Computed values

Calculations on the (100) intermetallic CoPtNi2 surface [I4/mmm, tetragonal] (7.2 Å thick layer) with optB88-vdW yield a magnetization M of 0.92 Bohr magnetons per atom.
Calculations on intermetallic FePd5 [Cmmm, orthorhombic] with DFT-PBEsol yield a magnetization M of 0.81 Bohr magnetons per atom.
With rev-vdW-DF2+U, we obtain for the tungsten vanadium oxide WVO4 [Pmn2_1, orthorhombic] a magnetization M of 0.32 Bohr magnetons per atom.
With v2-sregTM, we obtain for Dy2AuAl6Si4 [R-3m] (remark: not the ground state) a magnetization M of 0.69 Bohr magnetons per atom.
With DFT-HSE06, we obtain for intermetallic CoRh4 [I4/m, tetragonal] a magnetization M of 0.81 Bohr magnetons per atom.
With DFT-HSE06, we obtain for the (101) intermetallic MnFe2Al3 surface [P4/mmm, tetragonal] (5.4 Å thick layer) a magnetization M of 1.11 Bohr magnetons per atom.
With PBEsol+U, we obtain for the (10-10) surface of Sn2NiF6 [P-3] (20.3 Å film) a magnetization M of 0.22 Bohr magnetons per atom.
Calculations on the (10-10) intermetallic FeCo3Ni8 surface [P-31m, trigonal] (11.0 Å thick layer) with DFT-r2SCAN yield a magnetization M of 1.21 Bohr magnetons per atom.